Simulation summary

F at a three-coordinated site next to Ti in the polar phase of HfO2 (Δμ(O) = −4.5 eV) by VASP (PBEsol, Makov-Payne) (remark: Fermi level 2 eV below the conduction edge) → formation energy of the defect -1.45 eV